ωB97X-D3(BJ) predicts that gaseous HOF⁻ (doublet, in loosely held pieces, anion of: hypofluorous acid) has a harmonic wavenumber of normal mode 1 of 4 in order of increasing frequency of 471 1/cm, a harmonic wavenumber of normal mode 2 of 4 in order of increasing frequency of 995 1/cm, a harmonic wavenumber of normal mode 3 of 4 in order of increasing frequency of 997 1/cm and a harmonic wavenumber of normal mode 4 of 4 in order of increasing frequency of 1718 1/cm.

r2SCAN+rVV10//rev-vdW-DF2 predicts that the reaction Ru(cymene)* + O* → Ru(cyclo[C(CH(CH2)(CH3))CHCHC(CH3)CHCH])* + OH* on Ru(10-15) (cymene: p-cymene) (remark: this method puts whole depositions too far uphill) has a reaction energy for separately adsorbed reactants and products of 0.04 eV.

PBEsol at r2SCAN's lattice predicts that a calcium substitutional on gallium adjacent to an interstitial hydrogen atom in hexagonal gallium mononitride (charge 0, Cs symmetry, local vibrational mode: the 2nd highest of 4, a bend or wag of H across its bond to N) has a harmonic frequency of 1042 1/cm.

ωB97X-D3(BJ) gives gaseous NbO(NH2)2⁺ (singlet, cation of: diamidooxoniobium) a Nb–O interatomic distance of 1.659 angstrom, a central atom–ligand distance d(Nb–N) of 1.926 angstrom, a N–Nb–N valence angle of 113 ° and a bond angle ∠(N–Nb–O) of 108 °.

rev-vdW-DF2//r2SCAN+rVV10 predicts that the reaction [C6H5N]H* + AlMe3 → [C6H5N]AlMe2* + CH4 (AlMe3 = trimethylaluminium) at a full inhibitor layer of aniline (bound by aniline + OH* → C6H6N* + H2O; 4.5 per nm²) on a-Al2O3 with a surface OH coverage of 7.2 per nm² (lateral cell area: 1.11 nm²) (remark: not checked against measurements; one patch of a glass that a learned potential made; the slab has a lower form) has an apparent barrier (transition state vs. separated reactants) of 1.75 eV, an activation barrier from the adsorbed state of 2.13 eV, a ΔE, separated reactants → adsorbed products of 0.67 eV and a reaction energy from the separated reactants to the separated products of 0.15 eV.

PBEsol gives L12 Rh3Ta (space group Pm-3m, cubic) (r2SCAN-relaxed structure) a Sharvin conductance per unit area through the (001) plane of 0.779 ×10¹⁵ S/m², a Sharvin conductance per unit area through the (110) plane of 0.753 ×10¹⁵ S/m² and a Sharvin conductance per unit area through the (111) plane of 0.765 ×10¹⁵ S/m².

r²SCAN predicts that an In atom (bonded to 5 O; 2.87 Å from the defect) at an O vacancy (charge +2; the missing O was bonded to 2 In and 1 Zn; nearest metals Zn at 2.8 Å, In at 2.9 Å, Zn at 3.2 Å, In at 3.3 Å and Ga at 3.6 Å) in low-density a-InGaZnO4 (ρ = 5.53 g/cm³) (remark: not checked against measurements; a learned potential made the glass; without the cell's charged background, about 0.2 eV higher per unit of positive charge; with the core hole its sign may differ) has an In 1s binding energy shift without final-state effects, relative to the In average in the defect-free film of 0.10 eV and an initial-state chemical shift of the In 1s XPS binding energy from the same atom's defect-free value of 0.18 eV.

detailed balance with unit sticking on r2SCAN+rVV10//rev-vdW-DF2 gives CpH adsorbed on Sc/Si-terminated ScSi(010) (axes c < a < b) (remark: the same calculation in rev-vdW-DF2 missed its lab check on binding energies) a base-10 logarithm of the desorption rate constant in s⁻¹ at 200 °C of 0.9, a base-10 logarithm of the desorption rate constant in s⁻¹ at 300 °C of 3.7 and a base-10 logarithm of the desorption rate constant in s⁻¹ at 400 °C of 5.6.

HSE06-D3(BJ) on r2SCAN+rVV10 geometries predicts that an isolated Br atom on a freestanding graphene monolayer with a single C vacancy defect (at the penetration transition state) has a magnetic moment from the integrated net spin density of 1 μB.

r2SCAN+rVV10//rev-vdW-DF2 predicts that the reaction MoO2F2* + B* → MoO2F* + BF* on the Mo(110) surface (remark: this method puts whole depositions too far uphill) has a reaction energy for separately adsorbed reactants and products of -0.55 eV.

vdW-DF2 predicts that CF3COOH adsorbed on bare θ-TaN(0001), ending in Ta (molecularly adsorbed at 1.12 per nm²) (remark: the surface is metastable, as it has a lower form; at best metastable, as a reacted form is lower in r2SCAN+rVV10) has a shortest bond from adsorbate C to surface Ta of 2.24 angstrom.

HSE06 gives substitutional aluminum adjacent to an interstitial chromium atom in elemental silicon-I (charge 0, spin 5/2, about C3v symmetry, nucleus: Si with 4 Si at 2.32 to 2.36 Å, 4.83 Å from the atom with the most spin, mean of 3 alike) a Voronoi spin population of the atom of 0.011 electrons, a net s-electron spin within the atom's projector augmented-wave sphere of 0.003 electrons and a Nd↑ − Nd↓ in the atom's PAW sphere of 0.002 electrons.